Relaxed structures from a DFT study of interstitial H in amorphous In-Sb oxide (In:Sb = 5:1)

They can include metastable forms and reference structures, such as a clean host or a free molecule. Learned potentials proposed many of the starting structures, and made any amorphous part.

A periodic cell (HIn50O100Sb10, charge -1), relaxed in r2SCAN:
161
Lattice="12.938 0 0 0 12.938 0 0 0 12.938" pbc="T T T"
O 3.033 7.428 0.03
In 4.431 12.032 0.143
In 7.518 0.181 0.159
O 0.665 0.491 0.3
O 10.106 9.098 0.259
Sb 10.922 4.48 0.424
O 8.453 11.232 0.428
In 3.341 5.048 0.54
In 11.769 1.434 0.622
O 7.244 8.969 0.716
O 2.041 10.951 0.929
In 10.655 11.17 0.944
O 5.553 2.893 1.105
O 2.627 3.151 1.147
In 0.208 6.758 1.141
In 3.028 9.192 1.128
O 3.37 0.527 1.282
O 12.388 3.465 1.311
In 5.799 7.524 1.267
O 7.588 6.232 1.373
O 11.274 6.074 1.476
In 7.582 3.239 1.593
O 6.062 12.033 1.657
O 9.546 4.066 1.8
O 4.78 5.777 1.842
O 8.063 1.209 1.976
O 1.657 5.553 2
O 1.343 8.215 2.212
In 1.589 12.683 2.159
In 7.497 10.421 2.276
O 4.556 8.784 2.376
O 10.815 1.434 2.539
In 4.12 2.214 2.454
O 11.697 10.612 2.585
In 1.069 3.613 2.678
H 12.717 12.619 2.687
O 9.284 11.745 2.837
In 8.496 6.98 3.149
O 8.828 8.986 3.212
O 1.344 1.658 3.339
O 6.779 4.128 3.374
In 0.381 9.633 3.378
Sb 9.207 0.713 3.489
Sb 5.314 5.424 3.707
In 2.046 6.739 3.748
O 6.434 7.088 3.699
O 1.747 11.158 3.673
O 3.915 3.994 3.764
In 10.29 4.048 3.763
In 5.77 12.347 3.905
In 12.371 0.969 4.021
O 6.279 10.324 3.962
O 4.764 1.193 4.086
In 10.213 10.255 4.149
O 8.934 2.555 4.328
O 12.194 3.334 4.295
O 3.992 6.787 4.361
O 11.692 8.774 4.386
O 7.703 0.1 4.543
O 9.167 5.62 4.549
In 5.007 8.774 4.488
O 1.489 4.837 4.569
O 12.08 6.107 4.674
O 10.567 0.357 4.858
O 1.205 8.165 4.977
In 7.201 3.342 5.344
O 5.676 4.912 5.601
O 3.483 10.045 5.623
In 1.905 11.524 5.684
In 3.169 4.177 5.769
Sb 12.769 4.634 5.757
Sb 12.421 7.736 5.848
O 0.038 12.691 5.85
O 5.54 12.207 6.027
O 2.627 0.445 6.071
O 10.153 10.76 6.129
In 4.563 1.051 6.407
O 10.985 4.316 6.548
In 7.43 0.054 6.634
O 6.473 1.967 6.677
O 1.065 3.479 6.672
In 9.397 5.898 6.724
O 10.642 7.604 6.655
O 5.12 8.405 6.694
In 1.018 1.424 6.848
O 3.412 5.881 6.89
In 10.961 12.577 6.862
O 0.324 6.207 6.956
O 12.692 9.311 7.031
O 3.717 2.812 7.147
O 8.35 3.959 7.067
In 5.436 6.367 7.176
O 9.238 0.79 7.344
O 7.48 6.579 7.355
In 10.038 2.659 7.542
Sb 3.733 9.55 7.481
O 11.914 1.581 7.607
In 10.627 9.456 7.808
O 2.233 10.981 7.776
O 2.343 8.355 8.083
In 2.046 6.236 8.306
O 8.677 9.369 8.479
O 7.007 12.116 8.47
O 10.661 11.504 8.709
O 4.334 0.616 8.806
O 1.639 1.327 8.887
In 7.267 3.978 8.903
O 5.245 4.987 8.892
O 9.651 6.198 8.889
In 0.766 9.658 8.901
In 8.025 7.558 9.141
O 4.404 10.295 9.121
In 3.529 2.688 9.193
In 2.666 12.412 9.349
O 12.249 4.027 9.434
O 2.134 4.348 9.409
In 8.543 11.236 9.449
O 9.295 3.242 9.537
O 5.861 7.671 9.46
In 12.7 1.919 9.601
O 11.857 8.931 9.598
In 6.173 0.407 9.881
O 6.188 2.521 9.897
O 0.597 11.618 9.932
O 0.77 6.55 9.999
In 10.48 4.936 10.199
O 11.093 0.971 10.309
O 3.465 6.887 10.251
O 7.203 5.473 10.534
Sb 5.28 6.087 10.546
Sb 0.701 4.577 10.729
In 11.379 11.928 10.699
O 1.878 9.273 10.81
In 5.237 9.272 10.791
O 8.167 0.101 10.865
O 7.064 10.269 10.975
O 9.765 10.48 11.02
In 9.332 1.806 11.139
O 3.665 2.412 11.236
O 8.684 7.938 11.217
O 0.744 2.735 11.369
Sb 1.916 7.42 11.387
O 2.843 12.517 11.475
In 11.428 8.857 11.574
O 12.067 5.2 11.805
O 4.813 4.792 11.914
In 1.294 11.153 11.942
O 5.688 0.38 11.986
In 5.614 2.715 11.958
O 5.827 7.33 12.04
O 9.569 5.153 12.104
O 1.752 5.464 12.122
Sb 8.429 9.629 12.218
In 7.943 6.353 12.32
O 12.22 10.726 12.267
O 10.719 2.813 12.367
O 0.232 7.873 12.378
In 2.27 1.612 12.492
O 7.734 2.408 12.499
O 4.342 10.039 12.498
O 10.554 12.898 12.755

A periodic cell (HIn50O100Sb10, charge -1), relaxed in HSE06:
161
Lattice="12.938 0 0 0 12.938 0 0 0 12.938" pbc="T T T"
O 2.992 7.435 0.034
In 4.439 12.042 0.132
In 7.512 0.174 0.154
O 10.112 9.111 0.233
O 0.672 0.537 0.321
Sb 10.935 4.476 0.423
O 8.466 11.239 0.432
In 3.339 5.056 0.54
In 11.762 1.429 0.63
O 7.242 8.997 0.707
O 2.018 10.932 0.928
In 10.666 11.164 0.946
O 5.566 2.866 1.099
In 0.226 6.769 1.129
In 3.029 9.192 1.12
O 2.64 3.158 1.154
O 3.36 0.518 1.262
O 12.379 3.452 1.31
In 5.815 7.524 1.282
O 7.616 6.296 1.383
O 11.315 6.056 1.463
In 7.589 3.201 1.605
O 6.068 12.031 1.645
O 9.544 4.072 1.785
O 4.788 5.764 1.841
O 8.069 1.187 1.978
O 1.65 5.548 1.994
In 1.583 12.677 2.144
O 1.331 8.216 2.219
In 7.503 10.425 2.273
In 4.126 2.21 2.431
O 4.539 8.758 2.366
O 10.804 1.414 2.539
O 11.676 10.56 2.578
In 1.055 3.608 2.663
H 12.705 12.593 2.661
O 9.286 11.738 2.853
In 8.469 6.987 3.192
O 8.81 8.984 3.239
O 1.299 1.657 3.324
O 6.775 4.138 3.357
In 0.37 9.625 3.387
Sb 9.204 0.702 3.489
In 10.268 4.043 3.743
Sb 5.305 5.419 3.704
In 2.031 6.73 3.742
O 6.41 7.086 3.694
O 1.703 11.168 3.692
O 3.941 3.971 3.8
O 6.245 10.315 3.928
In 5.781 12.337 3.902
In 12.361 0.936 4.001
O 4.677 1.118 4.038
In 10.208 10.241 4.15
O 8.917 2.556 4.301
O 12.16 3.365 4.289
O 3.975 6.772 4.338
O 11.7 8.791 4.43
O 7.707 0.089 4.537
In 4.991 8.763 4.479
O 1.472 4.832 4.556
O 9.165 5.614 4.558
O 12.071 6.123 4.696
O 10.561 0.369 4.851
O 1.194 8.143 4.973
In 7.231 3.4 5.343
O 5.725 4.956 5.581
O 3.486 10.047 5.638
Sb 12.749 4.637 5.742
In 1.914 11.531 5.69
In 3.134 4.174 5.774
O 0.026 12.707 5.847
Sb 12.426 7.73 5.864
O 5.542 12.246 6.016
O 2.608 0.439 6.123
O 10.187 10.765 6.121
In 4.543 1.081 6.327
In 7.409 0.106 6.626
O 6.443 1.988 6.575
O 1.037 3.46 6.626
O 10.987 4.328 6.57
In 9.399 5.91 6.742
O 10.666 7.592 6.697
O 5.085 8.377 6.682
In 0.98 1.418 6.849
O 3.441 5.845 6.908
O 0.342 6.192 6.941
In 10.938 12.595 6.853
O 3.705 2.809 7.142
O 8.338 3.977 7.106
O 12.703 9.286 7.05
In 5.468 6.359 7.17
O 9.23 0.83 7.301
O 7.504 6.66 7.325
Sb 3.724 9.529 7.48
O 11.893 1.584 7.629
In 10.036 2.68 7.553
In 10.641 9.48 7.802
O 2.243 10.963 7.782
O 2.344 8.341 8.084
In 2.055 6.226 8.29
O 8.703 9.397 8.487
O 7.041 12.175 8.474
O 10.653 11.53 8.704
O 4.317 0.615 8.843
O 1.603 1.313 8.882
O 5.327 5.039 8.902
O 9.594 6.161 8.92
In 0.77 9.644 8.904
In 7.306 4.01 8.97
In 8.036 7.597 9.13
O 4.426 10.246 9.1
In 3.453 2.633 9.181
In 2.649 12.408 9.342
O 12.258 4.032 9.441
O 2.131 4.34 9.393
O 5.904 7.678 9.514
In 8.545 11.254 9.454
In 12.681 1.93 9.609
O 9.326 3.241 9.558
O 11.854 8.951 9.604
In 6.17 0.425 9.886
O 6.253 2.521 9.921
O 0.608 11.591 9.927
O 0.797 6.534 9.988
In 10.499 4.939 10.211
O 3.487 6.885 10.266
O 11.113 0.964 10.353
O 7.193 5.442 10.625
Sb 5.301 6.096 10.574
Sb 0.715 4.574 10.72
In 11.389 11.919 10.692
O 1.872 9.248 10.803
In 5.256 9.279 10.802
O 8.172 0.11 10.881
O 7.07 10.284 10.983
O 9.761 10.499 11.02
In 9.334 1.803 11.149
O 3.674 2.394 11.224
O 8.657 7.961 11.22
O 0.771 2.739 11.34
Sb 1.924 7.404 11.374
O 2.825 12.507 11.466
In 11.448 8.874 11.575
O 12.089 5.162 11.801
O 4.787 4.788 11.905
In 1.315 11.12 11.926
O 5.692 0.375 11.981
In 5.617 2.725 11.951
O 9.609 5.19 12.112
O 1.772 5.457 12.098
O 5.812 7.328 12.071
Sb 8.434 9.648 12.218
In 7.976 6.375 12.34
O 0.228 7.84 12.348
O 12.24 10.728 12.252
O 10.706 2.811 12.386
In 2.277 1.613 12.488
O 7.737 2.393 12.515
O 4.324 10.059 12.482
O 10.587 12.878 12.774

A periodic cell (HIn50O100Sb10, charge -1), relaxed in r2SCAN:
161
Lattice="12.938 0 0 0 12.938 0 0 0 12.938" pbc="T T T"
O 3.03 7.409 0.079
In 4.431 12.048 0.128
O 10.488 12.912 0.109
In 7.64 0.17 0.264
Sb 10.795 4.517 0.422
O 10.245 9.207 0.396
In 3.254 5.043 0.556
O 1.956 10.873 0.575
O 8.444 11.163 0.566
In 11.854 1.498 0.707
O 7.32 8.796 0.832
In 2.958 9.229 1.119
O 3.232 0.491 1.177
O 2.591 3.151 1.21
In 5.672 7.432 1.246
In 10.741 11.17 1.196
O 5.543 2.678 1.259
O 12.28 3.637 1.303
In 12.929 6.891 1.272
O 7.444 6.089 1.394
O 11.031 6.202 1.39
In 7.578 3.11 1.757
O 6.073 12.012 1.765
In 1.306 12.475 1.753
O 9.487 4.083 1.887
O 4.699 5.656 1.898
O 1.512 5.631 1.961
O 8.126 1.075 2.146
O 1.224 8.329 2.248
In 7.485 10.32 2.312
O 0.619 1.492 2.362
O 4.468 8.689 2.367
O 12.42 11.389 2.379
In 4.012 2.017 2.473
O 10.845 1.357 2.642
In 0.977 3.636 2.579
O 9.5 11.547 3.019
In 8.397 6.827 3.12
O 8.793 8.831 3.296
O 1.99 11.265 3.355
O 6.765 4.059 3.452
In 0.484 9.865 3.5
Sb 9.341 0.59 3.623
In 1.971 6.785 3.711
O 6.352 6.975 3.712
In 10.266 3.997 3.832
Sb 5.231 5.301 3.754
O 3.952 3.732 3.862
O 6.366 10.223 4.026
In 5.853 12.253 3.953
O 4.191 0.616 4.081
In 12.43 1.105 4.085
O 12.231 3.374 4.232
O 11.682 9.083 4.327
O 8.989 2.44 4.427
O 3.892 6.638 4.375
In 4.99 8.676 4.407
O 1.486 4.817 4.492
O 9.078 5.545 4.593
O 12.103 6.173 4.567
In 9.839 10.045 4.571
O 7.827 12.859 4.623
O 1.134 8.234 4.947
O 10.781 0.234 4.997
O 1.323 0.893 4.985
In 2.743 12.15 5.019
O 3.551 10.107 5.315
In 7.267 3.378 5.403
Sb 12.794 4.674 5.719
O 5.65 4.859 5.653
Sb 12.329 7.801 5.745
In 3.051 4.054 5.79
O 5.646 12.209 6.075
O 10.984 4.369 6.43
O 10.456 7.721 6.386
O 9.883 10.793 6.424
O 5.106 8.291 6.54
In 7.541 0.059 6.7
O 6.491 1.947 6.654
O 1.019 3.479 6.657
In 9.368 5.919 6.735
In 4.665 0.933 6.83
O 0.251 6.279 6.892
In 1.163 1.267 7.013
O 3.352 5.724 6.953
O 0.079 12.205 6.964
O 2.871 12.679 7.04
O 3.456 2.577 7.129
O 8.44 3.923 7.053
O 12.558 9.211 7.078
In 10.938 12.565 7.136
In 5.329 6.309 7.211
Sb 3.88 9.675 7.274
O 9.278 0.882 7.405
In 10.154 2.732 7.601
O 7.368 6.226 7.636
O 11.965 1.645 7.653
H 0.374 11.857 7.831
O 2.386 8.427 7.93
In 10.577 9.372 7.959
In 1.98 6.321 8.285
O 8.572 9.211 8.488
O 7.042 12.181 8.56
O 9.753 6.406 8.826
In 7.291 4.124 8.866
In 0.78 9.411 8.887
O 10.505 11.477 8.936
O 4.569 0.892 9.007
O 5.142 4.862 9.017
O 1.674 1.356 9.077
In 3.385 2.784 9.251
In 7.929 7.466 9.293
In 3.037 12.343 9.272
O 12.206 4.061 9.426
O 2.052 4.415 9.392
O 4.303 10.602 9.406
O 1.108 11.404 9.426
O 9.351 3.465 9.501
O 5.731 7.702 9.464
In 8.415 11.025 9.481
O 11.834 8.799 9.608
In 12.681 1.925 9.67
In 6.379 0.489 10.04
O 0.717 6.591 10.013
O 6.747 2.565 10.166
In 10.509 5.13 10.176
O 10.953 1.153 10.336
O 3.383 6.835 10.286
O 7.184 5.619 10.497
Sb 5.201 6.106 10.584
Sb 0.629 4.624 10.721
O 1.861 9.195 10.814
In 5.142 9.368 10.832
O 8.378 0.108 11.044
In 10.792 12.193 11.022
In 9.151 2.113 11.116
O 7.079 10.176 11.078
O 9.686 10.364 11.087
O 3.716 2.542 11.295
O 0.718 2.813 11.411
O 8.758 7.875 11.367
O 2.929 12.593 11.413
Sb 1.864 7.394 11.464
In 11.47 8.985 11.59
In 1.26 11.283 11.601
O 11.973 5.246 11.794
O 4.896 4.838 12.045
O 5.793 7.366 12.047
O 12.2 10.908 11.968
O 5.796 0.39 12.081
In 5.648 2.733 12.076
O 9.438 5.052 12.05
O 1.711 5.454 12.116
In 2.264 1.588 12.407
In 7.869 6.308 12.38
O 0.18 7.878 12.434
Sb 8.45 9.557 12.356
O 10.634 2.782 12.487
O 7.735 2.413 12.699
O 4.479 10.021 12.687
O 0.554 0.396 12.801

A periodic cell (HIn50O100Sb10, charge -1), relaxed in HSE06:
161
Lattice="12.938 0 0 0 12.938 0 0 0 12.938" pbc="T T T"
O 3.058 7.374 0.027
In 4.295 12.03 0.062
O 10.561 12.844 0.104
In 7.546 0.109 0.315
Sb 10.791 4.487 0.411
O 10.324 9.217 0.428
In 3.299 5.003 0.475
O 2.073 10.899 0.565
O 8.485 11.145 0.649
In 11.799 1.493 0.718
O 7.352 8.806 0.853
In 2.974 9.176 1.071
O 3.197 0.485 1.179
O 5.52 2.665 1.245
O 2.594 3.155 1.18
In 0.041 6.859 1.151
O 12.271 3.585 1.272
In 5.722 7.396 1.288
In 10.694 11.178 1.282
O 7.517 6.13 1.415
O 11.108 6.149 1.366
In 7.565 3.07 1.744
O 6.107 12.006 1.807
In 1.284 12.468 1.756
O 9.488 4.052 1.866
O 1.517 5.608 1.906
O 4.717 5.606 1.851
O 8.147 1.062 2.165
O 1.234 8.305 2.189
O 4.459 8.651 2.34
In 7.43 10.306 2.339
O 12.452 11.306 2.316
O 0.664 1.511 2.449
In 3.997 1.993 2.45
In 0.973 3.632 2.529
O 10.847 1.308 2.648
O 9.529 11.566 3.093
In 8.354 6.868 3.174
O 6.745 4.034 3.424
O 8.744 8.863 3.373
O 1.947 11.265 3.389
In 0.484 9.817 3.458
Sb 9.339 0.601 3.658
Sb 5.204 5.261 3.711
In 1.936 6.74 3.657
O 6.296 6.959 3.669
In 10.212 4.034 3.811
O 3.928 3.71 3.859
O 6.264 10.218 4.023
In 5.854 12.27 3.977
O 4.16 0.589 4.056
In 12.414 1.175 4.114
O 12.145 3.403 4.237
O 3.853 6.588 4.302
O 11.681 9.089 4.334
O 8.98 2.464 4.438
O 1.416 4.796 4.446
In 4.935 8.644 4.375
O 9.04 5.558 4.601
O 12.041 6.178 4.583
In 9.856 10.056 4.604
O 7.829 12.866 4.651
O 1.103 8.185 4.88
O 10.78 0.289 5.018
O 1.274 0.869 5.038
In 2.704 12.163 5.032
In 7.276 3.42 5.405
O 3.487 10.076 5.395
O 5.679 4.87 5.588
Sb 12.726 4.683 5.701
Sb 12.319 7.801 5.734
In 2.97 4.036 5.754
O 5.626 12.267 6.081
O 10.477 7.739 6.415
O 9.949 10.809 6.439
O 10.929 4.41 6.454
O 5.032 8.221 6.463
O 6.445 1.989 6.598
O 0.949 3.49 6.615
In 7.505 0.129 6.719
In 4.625 0.982 6.803
In 9.319 5.984 6.75
O 3.394 5.663 6.928
O 0.26 6.273 6.85
In 1.12 1.266 7.033
O 0.044 12.242 7.046
O 2.872 12.665 7.039
O 3.352 2.569 7.104
O 8.33 4.013 7.144
In 5.395 6.264 7.134
O 12.587 9.197 7.058
Sb 3.884 9.59 7.243
In 10.913 12.616 7.16
O 9.267 0.951 7.347
O 7.405 6.602 7.442
In 10.101 2.79 7.593
O 11.913 1.697 7.666
O 2.377 8.372 7.855
H 0.367 11.86 7.881
In 10.613 9.423 7.967
In 1.995 6.269 8.216
O 8.658 9.29 8.602
O 7.175 12.235 8.559
In 0.802 9.348 8.848
O 9.714 6.362 8.85
O 4.509 0.984 8.959
In 7.251 3.972 8.992
O 5.284 4.989 8.955
O 10.562 11.516 8.966
O 1.585 1.337 9.077
In 3.261 2.723 9.263
In 7.958 7.518 9.264
In 3.061 12.379 9.256
O 12.165 4.093 9.418
O 2.009 4.397 9.351
O 1.257 11.301 9.365
O 9.316 3.387 9.55
O 5.776 7.845 9.595
O 11.874 8.808 9.598
In 8.503 11.116 9.576
In 12.603 1.965 9.664
O 4.78 11.31 9.912
O 0.773 6.596 9.961
In 6.142 0.191 10.086
O 6.689 2.39 10.187
In 10.445 5.082 10.194
O 3.435 6.761 10.241
O 10.936 1.114 10.373
O 7.238 5.654 10.459
Sb 5.272 6.154 10.585
Sb 0.602 4.643 10.688
O 2.015 9.153 10.744
In 5.267 9.534 10.83
O 8.287 0.017 11.121
In 9.085 1.978 11.129
In 10.939 12.161 11.056
O 7.198 10.206 11.16
O 9.78 10.384 11.162
O 3.658 2.528 11.3
O 0.694 2.837 11.358
Sb 1.94 7.36 11.396
O 8.819 7.901 11.408
O 2.814 12.661 11.409
In 1.377 11.165 11.548
In 11.506 8.991 11.58
O 11.969 5.238 11.777
O 4.901 4.796 11.94
O 12.349 10.866 11.866
In 5.617 2.651 12.052
O 9.44 5.063 12.072
O 1.72 5.445 12.065
O 5.872 7.273 12.123
O 5.712 0.373 12.155
In 2.196 1.613 12.428
In 7.898 6.343 12.386
O 0.26 7.888 12.351
Sb 8.535 9.559 12.415
O 10.586 2.766 12.475
O 7.703 2.35 12.715
O 4.496 10.006 12.677
O 0.516 0.456 12.89

A periodic cell (In50O100Sb10), relaxed in r2SCAN:
160
Lattice="12.938 0 0 0 12.938 0 0 0 12.938" pbc="T T T"
O 3.044 7.367 0.05
In 4.408 11.996 0.108
O 10.566 12.848 0.052
In 7.586 0.139 0.2
O 10.218 9.196 0.336
Sb 10.855 4.498 0.434
O 8.427 11.168 0.523
In 3.242 4.988 0.598
O 2.099 10.864 0.589
In 11.863 1.449 0.77
O 7.305 8.822 0.758
In 3.005 9.153 1.093
O 3.228 0.461 1.152
O 5.537 2.668 1.228
O 2.549 3.094 1.242
In 5.725 7.403 1.23
In 10.727 11.127 1.182
In 0.089 6.854 1.252
O 12.288 3.584 1.403
O 7.493 6.109 1.369
O 11.115 6.187 1.379
In 7.574 3.103 1.712
O 6.004 11.919 1.749
In 1.295 12.41 1.739
O 9.485 4.091 1.845
O 4.71 5.669 1.881
O 8.106 1.051 2.038
O 1.546 5.568 2.009
O 1.298 8.312 2.27
O 4.574 8.752 2.318
In 7.448 10.299 2.281
O 12.455 11.254 2.308
O 0.588 1.355 2.511
In 4.017 2.006 2.453
O 10.82 1.342 2.654
In 0.996 3.531 2.703
O 9.473 11.515 2.968
In 8.429 6.785 3.13
O 8.783 8.806 3.258
O 6.762 4.057 3.403
In 0.534 9.85 3.541
O 1.997 11.333 3.466
Sb 9.259 0.568 3.555
Sb 5.237 5.293 3.736
O 6.381 6.956 3.703
O 3.93 3.782 3.796
In 10.255 3.921 3.771
In 1.972 6.735 3.758
O 4.193 0.625 4.045
In 5.743 12.163 3.975
O 6.374 10.17 4.052
In 12.372 1.069 4.222
O 8.896 2.43 4.319
O 12.172 3.324 4.349
O 3.926 6.697 4.347
O 11.69 9.069 4.312
In 5.039 8.617 4.404
O 1.405 4.807 4.535
In 9.838 10.03 4.516
O 7.731 12.834 4.534
O 9.106 5.487 4.592
O 12.045 6.165 4.609
In 2.375 12.675 4.933
O 10.574 0.268 4.975
O 1.819 1.87 4.963
O 1.132 8.211 4.961
In 7.256 3.338 5.372
O 3.584 10.003 5.527
O 5.699 4.828 5.604
In 2.924 3.804 5.694
Sb 12.306 7.813 5.746
Sb 12.726 4.698 5.779
O 0.183 12.787 5.78
O 5.64 12.153 6.092
O 10.445 7.708 6.411
O 9.955 10.776 6.37
In 7.553 0.02 6.64
O 6.494 1.886 6.604
O 10.97 4.344 6.567
O 5.199 8.166 6.633
In 9.364 5.861 6.737
In 4.663 0.88 6.82
O 3.298 5.609 6.836
O 0.952 3.675 6.897
O 0.194 6.332 6.921
In 1.134 1.484 6.963
O 12.563 9.272 7.046
In 11.036 12.54 6.992
O 2.771 12.756 6.965
O 8.427 3.853 7.053
O 3.6 2.624 7.209
In 5.285 6.117 7.205
Sb 3.862 9.375 7.279
O 9.299 0.775 7.428
In 10.12 2.642 7.625
O 7.345 6.158 7.647
O 11.975 1.523 7.672
O 2.353 8.351 7.9
In 10.572 9.36 7.937
In 1.934 6.117 8.218
O 8.578 9.241 8.484
O 7.043 12.157 8.528
O 9.73 6.341 8.832
O 10.657 11.462 8.849
In 7.312 4.097 8.875
In 0.723 9.397 8.869
O 4.214 10.366 8.881
O 4.536 0.754 8.99
O 1.674 1.392 9.029
O 5.109 4.85 9.028
In 7.94 7.462 9.244
In 2.853 12.437 9.151
In 3.515 2.79 9.275
In 8.504 11.111 9.43
O 1.079 11.367 9.412
O 9.34 3.384 9.535
O 12.226 4.002 9.45
O 2.104 4.356 9.459
O 5.751 7.686 9.457
O 11.812 8.717 9.588
In 12.702 1.882 9.696
In 6.378 0.485 10.002
O 0.753 6.529 9.979
O 6.528 2.575 10.07
In 10.524 5.069 10.167
O 10.986 1.087 10.341
O 3.422 6.828 10.258
O 7.186 5.585 10.498
Sb 5.213 6.071 10.604
Sb 0.654 4.567 10.748
O 1.9 9.143 10.732
In 5.194 9.293 10.723
O 8.338 0.117 10.995
O 7.071 10.208 10.992
O 9.708 10.402 11.04
In 10.98 12.111 10.982
In 9.244 2.037 11.168
O 3.704 2.483 11.308
O 8.756 7.896 11.309
O 2.936 12.517 11.322
O 0.719 2.762 11.443
Sb 1.897 7.346 11.419
In 11.465 8.901 11.576
In 1.358 11.149 11.586
O 12.012 5.213 11.799
O 12.299 10.792 11.93
O 4.859 4.804 12.043
O 5.826 7.332 12.034
O 5.763 0.353 12.051
In 5.637 2.717 12.056
O 9.495 5.044 12.053
O 1.727 5.426 12.128
Sb 8.437 9.586 12.288
In 2.261 1.535 12.41
In 7.928 6.31 12.353
O 0.231 7.858 12.411
O 10.699 2.756 12.51
O 4.408 9.998 12.454
O 7.729 2.421 12.629
O 0.56 0.362 12.836
